Simulation summary

β-Si3N4(0001) covered with NH2 (6.0 nm⁻²) and NH (6.0 nm⁻²), band of the bend of NH bonded to two Si (2 modes per cell) at the reacting site before the step N-H* + Si(nPr)Cl3 → N-Si(nPr)Cl2* + HCl, 1.5 nm² per periodic cell
functional: DFT (PBEsol)
remark: not checked against measurements; rough, from few k-points
I_IR per cell (in-plane, x + y): 440 km/mol

titanium trialuminide (I4/mmm), P_i migration, P kick-out mechanism on the Al sublattice, rate-limiting saddle for three-dimensional diffusion, 5 Al and 2 Ti around P, host Al relaxed off-site
functional: DFT (r2SCAN)
nearest P–Al separation: 2.15 angstrom
nearest P–Ti separation: 2.17 angstrom
P–vacancy distance (vacancy on the nearest ideal Al site): 1.23 angstrom
phosphorus hopping distance: 2.12 angstrom

scandium trialuminide (Pm-3m), L1₂, equal biaxial tensile strain within (111), zero stress normal to the plane
functional: DFT (r2SCAN)
remark: past the first instability in r2SCAN
Al–Al bond length (most elongated bond, biaxial strain ε = 24%): 3.580 angstrom
Al–Al bond length (most elongated bond, biaxial strain ε = 26%): 3.638 angstrom

reaction of the F⁻ anion with InCl2(H2O)–OIn(OH)2(H2O) (model compound for In2O3) that cleaves the In–O linkage in water, with 3 extra explicit water molecules and 1 M etchant, route where the new group first attaches to the metal
functional: ωB97M-V/SMD//B3LYP-D4
remark: this method missed its lab check; the change with temperature is unreliable; the metal has fewer neighbors than in many solids, so may react far more easily than its film; the metal may hold too few waters; ωB97M-V's barriers on metals are below measured ones; forms with a further bridge, which can be much lower, were left out
ΔG‡ at 80 °C (maximum rise in G from the reactants or any prior minimum): 42.0 kJ mol⁻¹
decadic logarithm of the Eyring–Polanyi rate per bond in s⁻¹ at 80 °C with etchant at 1 mol dm⁻³: 6.7

Ru2Al3 (I4/mmm), Mn migration by the vacancy mechanism, on Ru's site, paired with a vacancy of Ru
functional: DFT (r2SCAN)
net atomic charge of Mn from Bader analysis, lowest-energy state: -0.17 e
Mn magnetic moment in the lowest-energy configuration: 3.24 μB
relaxation volume Ω_rel of the lowest-energy state: 0.0 Å³
shortest Mn-Al distance in the lowest-energy state: 2.59 angstrom
shortest Mn-Ru distance in the lowest-energy state: 2.74 angstrom

Si vacancy with added 4 H near the interface of Si3N4 on Si(001), Si side of interface 1, d = 3.8 Å
functional: hybrid DFT (HSE06)
remark: one site in one model; the defect moves or rebonds away from this site; includes a wider rearrangement of the stack; not checked against measurements
binding energy (positive if bound) relative to 4 separate atoms of interstitial H 8.5 Å into the Si (Fermi level at the CBM of Si): 7.58 eV

a-ZrO2/a-Al2O3 stack, interstitial H (charge -1; 2.0 Å into the amorphous ZrO2 from the interface; nearest its centre are H at 0.0 Å, Zr at 2.0 Å and Zr at 2.0 Å) in a stack
functional: PBEsol on HSE06 geometries
remark: atoms' shifts narrowly missed their lab check; one small model of the interface
defect-induced initial-state O 1s CLS of a single atom at 3.6 Å from the centre of the defect: -0.17 eV
defect-induced initial-state Zr 3d CLS of a single atom at 3.7 Å from the centre of the defect: -0.15 eV
defect-induced initial-state Al 2p CLS of a single atom at 3.7 Å from the centre of the defect: -0.11 eV

initially bare TiN(100), then modified (added Cl: 2.8 per nm²), recoil ejection of TiCl from the surface, kick along the outward normal to the group TiCl as a whole, which has 5 Ti-N bonds to the surface and whose Ti lies 2.31 Å below the highest atom, 0.71 nm² cell at 0 K, one trajectory after a recoil of 8.573 eV
functional: r2SCAN molecular dynamics
max. TiCl restoring force: 4.32 eV/Å
vertical displacement of TiCl at maximum force: 0.930 angstrom
polar ejection angle θ of TiCl at the moment of escape: 8 °
lateral KE of the ejected TiCl as it comes clear: 0.01 eV
rotation-vibration kinetic energy of the TiCl fragment as it breaks free of the surface: 0.01 eV
substrate kinetic energy as TiCl escapes from the surface: 0.58 eV

In-Zn-O in the amorphous phase (In:Zn at. ratio 5:1), In atom (bonded to 5 O; 3.88 Å from the defect) at an O vacancy (charge 0; the missing O was bonded to 3 In; nearest metals In at 1.5 Å, In at 1.9 Å, In at 2.7 Å, In at 2.8 Å and Zn at 2.9 Å)
functional: DFT (r2SCAN)
remark: such values missed their lab check, which had only other elements; a learned potential made the glass
QCC C_Q for In-115: 199 MHz
η (EFG): 0.60

In-Zn-O in the amorphous phase (In:Zn at. ratio 2:1), O atom (neighbours In at 2.10 Å (which has 3 O), In at 2.10 Å (5 O), In at 2.24 Å (6 O); 2.3 Å from the defect) at an O vacancy (charge 0; the missing O was bonded to 4 In; nearest metals In at 1.4 Å, In at 2.0 Å, In at 2.4 Å, In at 2.8 Å and Zn at 3.7 Å)
functional: HSE06 on r2SCAN geometries
remark: such values missed their lab check; a learned potential made the glass
¹⁷O quadrupole coupling constant (C_Q): 5.56 MHz
η (EFG): 0.35

gaseous SeH(NEt2), name: (diethylamido)hydridoselenium
functional: B2GP-PLYP-D3(BJ)//ωB97X-D3(BJ)
remark: not checked against measurements; the ion is at best metastable
adiabatic IP: 7.43 eV

atomic O adsorbed on Al/Rh-terminated RhAl(110) precovered with 8.9 O per nm², slab cell with a surface area of 1.01 nm²
functional: rev-vdW-DF2
remark: this method missed its lab check on clean surfaces; the surface itself rearranges; the layer rearranges into a higher form than its reference, and a lower one may exist; may include a further rebuilding of the surface
ΔE_f [H2O(g)/H2(g) reference]: -0.19 eV
adsorption energy difference from the bare surface (positive if weaker): 0.37 eV

(Ca, Zr)-codoped w-AlN with Ca on 8.33% and Zr on 8.33% of cation sites, (0001) film under -3% biaxial strain, one quasirandom Al40Ca4Zr4N48 supercell, lowest of the unconstrained polarization-reversal paths found, 48 f.u. reversed
functional: r2SCAN+rVV10
remark: not checked against measurements
polarization reversal barrier: 78.1 meV per formula unit

amorphous Al2O3 on amorphous InGaZnO4, O atom (bonded to 3 Al at 1.75 to 2.02 Å; 2.8 Å from the defect's centre; 3.1 Å into the amorphous Al2O3 from the interface) at an O vacancy (charge 0; 2.0 Å into the amorphous Al2O3 from the interface) in a stack
functional: PBEsol ΔSCF on HSE06 geometries
remark: atoms' shifts narrowly missed their lab check; one small model of the interface; includes a wider rearrangement of the stack
final-state shift ΔE_FS(O 1s) vs. the mean line inside a-Al2O3 without the defect: -0.23 eV

wurtzite AlN (P63mc), Mo on Al's site, charge 0, spin 1/2, about Cs symmetry, nucleus: Al with 4 N at 1.87 to 1.91 Å, 2.84 Å from the atom with the most spin, mean of 2 alike
functional: r2SCAN on HSE06 geometries
remark: the ground state is unsure; the isotropic part lacks core polarization
isotropic component of the aluminum-27 hyperfine interaction: 18.8 MHz
axial part b of the aluminum-27 hyperfine interaction (A∥ = A_iso + 2b): 0.86 MHz

Li at an Ta site in a-Ru37Ta37N26, averaged over sites
functional: PBEsol on r2SCAN geometries
remark: not checked against measurements; a learned potential made the glass; only 2 sites gave a value
energy of substitution with Li and Ta chemical potentials taken from the bulk elements: 1.40 eV

RhH(CO)4* → Rh(CO)4* + H* on Rh(111)
functional: harmonic transition-state theory on rev-vdW-DF2
remark: this method missed its lab check on barriers; it probably has a faster way to split
common logarithm of the reaction probability per molecule striking the surface from the gas at 300 °C: 0.0

monoclinic hafnium oxide (P21/c), complex of a Ti atom occupying a Hf lattice site and a N atom occupying an O lattice site, charge +3, on the O site with 3 Hf at 2.04 to 2.14 Å, atom: O with 1 N at 1.46 Å, 1 Ti at 1.97 Å and 2 Hf at 2.40 to 2.75 Å, 1.5 Å from the defect
functional: r2SCAN ΔSCF
remark: such values missed their lab check
O 1s binding energy shift with respect to the corresponding site in the pristine bulk: 2.97 eV
O 1s binding energy minus its site-averaged value in the defect-free lattice: 2.73 eV
initial-state O 1s binding-energy shift with respect to the corresponding site in the pristine crystal: 3.13 eV
final-state relaxation contribution to the O 1s BE shift from the perfect-lattice value at the same site: -0.16 eV

atomic O adsorbed on Al/Co-terminated CoAl(110) precovered with 6.6 AlCl per nm², slab cell with a surface area of 0.91 nm²
functional: rev-vdW-DF2
remark: this method missed its lab check on clean surfaces
ΔE_f [H2O(g)/H2(g) reference]: -0.65 eV
adsorption energy difference from the bare surface (positive if weaker): 0.12 eV

LiF(100), reaction Li* + F* + 2 NMe3(g) → Li vacancy + LiF(NMe3)2(g) at a top Li atom (originally bonded to 5 F), 1.18 nm² slab cell
functional: rev-vdW-DF2//r2SCAN+rVV10
remark: not checked against measurements
ΔE_overall per atom removed: 2.25 eV

cubic indium oxide, complex of a N atom occupying an O lattice site and a Ga atom occupying an In lattice site, charge +2, spin 1/2, on the In site with 6 O at a mean 2.19 Å, about C1 symmetry, nucleus: In with 5 O at 2.16 to 2.18 Å and 1 N at 2.54 Å, 2.54 Å from the atom with the most spin
functional: PBEsol on HSE06 geometries
indium-115 quadrupole coupling constant eQV_zz/h: 154 MHz
local spin population from Voronoi analysis: -0.001 electrons

hydroxylated β-Ga2O3(010) surface with 5.8 terminal and 5.8 bridging OH groups per nm², Ga atom (in CH2Ga; bonded to C, and to 3 O of the surface) of the adsorbed product of the step O-GaMe2* → O-Ga(CH2)* + CH4 (earlier: GaMe3 binds at O-H and loses Me as CH4), adsorbed at a surface density of 0.73 × 10¹⁴ per cm²
functional: HSE06 ΔSCF on r2SCAN+rVV10 geometries
remark: not checked against measurements; the product may have lower forms
ΔBE(Ga 2p3/2) relative to Ga bonded to 3 C in GaMe3(g): -0.17 eV

SiH3Cl(a) → SiH3(a) + Cl(a) on Si-terminated CoSi2(111) predosed to a coverage of 5.4 Co atoms/nm², slab cell with a surface area of 1.12 nm²
functional: r2SCAN+rVV10//rev-vdW-DF2
remark: the same calculation in rev-vdW-DF2 missed its lab check on clean surfaces' barriers; may include the slab's own magnetism; an adsorbed state may be short-lived; it may split as it lands; the barrier may be too low, as DFT didn't follow the whole path
E_a from the adsorbed reactant: 0.43 eV

Ge4SeS3 (P-1), Hf on Ge's site, an ordered alloy, on the 2i site with 3 S neighbours at a mean 2.44 Å, with the pure elements as reservoirs
functional: r2SCAN+rVV10 with HSE06 band edges
remark: not checked against measurements
formation energy with the Fermi level at midgap: -1.33 eV
q minimizing the formation energy E_f(q) at E_F = E_g/2 above the VBM: 2 e

solid Ga(hfac)(Me)2, disordered molecular solid treated as ordered, I41/a symmetry, primitive cell of 8 formula units, packing assumed from the corresponding indium compound
functional: r2SCAN-D4//rev-vdW-DF2
remark: the same calculation in rev-vdW-DF2 missed its lab check on differences between like compounds; melting and decomposition are ignored; this method overstates metal-organics' vapor pressures, on average over tenfold
log10(p_vap/Pa) at -75 °C: -0.7
log10(p_vap/Pa) at -25 °C: 2.8
log10(p_vap/Pa) at 25 °C: 5.1
T_sub at a vapor pressure of 1 Torr: 236 K

Mo((CH3)3CN)2Cl2 adsorbed on Mo(110) precovered with 5.7 CH3 per nm², slab cell with a surface area of 1.75 nm²
functional: rev-vdW-DF2
remark: a ligand has nearly left the adsorbed molecule
longest intra-adsorbate Mo-Cl bond length: 2.96 angstrom

β polymorph of Ga2O3 (C2/m) with 6.3×10²⁰ arsenic atoms per cm³ in place of 1.67% of its gallium atoms, periodic array of neutral dopants, site beside 6 O, at the undoped r2SCAN lattice, a competing form, moved to the site beside 4 O, site symmetry m
functional: DFT (r2SCAN)
remark: not checked against measurements
energy relative to the preferred form with site symmetry m: 0.18 eV
mean bond distance between the arsenic atom and its first neighbours: 1.937 angstrom
shortest As nearest-neighbor distance: 1.811 angstrom
longest first-neighbour distance around the arsenic atom: 2.222 angstrom
As offset from the regular lattice position: 0.25 angstrom

titanium disilicide (Cmcm), Al atom occupying a Ti lattice site, chemical-potential range limited by precipitation of the pure elements or by vacancies forming spontaneously, without other compounds as competing phases
functional: DFT (r2SCAN)
remark: not checked against measurements
Al impurity formation energy in the Ti-rich limit, referenced to bulk Al: 3.59 eV
Al impurity formation energy in the Si-rich limit, referenced to bulk Al: 2.18 eV

a-InGaZnO (In:Ga:Zn = 1:4:1), O atom (bonded to 2 Ga and 1 Zn; 3.09 Å from the defect) at an O vacancy holding one H (charge +1; as H on metal; the missing O was bonded to 1 In, 1 Ga and 1 Zn; nearest metals Ga at 1.9 Å, In at 2.2 Å, Zn at 2.2 Å, Ga at 3.4 Å and Ga at 3.6 Å)
functional: DFT (r2SCAN)
remark: not checked against measurements; a learned potential made the glass; without the cell's charged background, about 0.2 eV higher per unit of positive charge; with the core hole its sign may differ
initial-state ΔBE(O 1s) vs. the O mean in the defect-free film: -0.10 eV
O 1s binding energy shift without final-state effects, relative to the same atom in the absence of the defect: 0.20 eV

MoN (Pnma), interstitial Rh
functional: DFT (r2SCAN)
net Bader charge of rhodium: 0.12 e
μ(Rh): 0 μB
relaxation volume: 20.3 Å³
nearest Rh–N separation: 1.91 angstrom
nearest Rh–Mo separation: 2.42 angstrom

Zn3MgSe4 (P-43m), Pt atom occupying a Zn lattice site, ordered alloy
functional: DD-RSH-CAM
highest stable charge q: 1 e
lowest stable charge state: -2 e

gold (Fm-3m), unsupported (111) film with a thickness of 1.19 nm, made, 5-atomic-layer slab, ordered O adsorption on the top side at a coverage of 6.8 × 10¹⁴ atoms/cm², conduction along [10-1] at 300 K
functional: PBEsol on rescaled r2SCAN geometries
remark: not checked against measurements; partly reconstructed from the ideal cut
Sharvin conductance per width G_Sh/W at a Fermi-level offset of -0.2 eV: 9.13 G₀/nm
Sharvin conductance per width G_Sh/W at a Fermi-level offset of -0.1 eV: 9.02 G₀/nm
Sharvin conductance per width G_Sh/W at a Fermi-level offset of +0.1 eV: 8.68 G₀/nm
Sharvin conductance per width G_Sh/W at a Fermi-level offset of +0.2 eV: 8.62 G₀/nm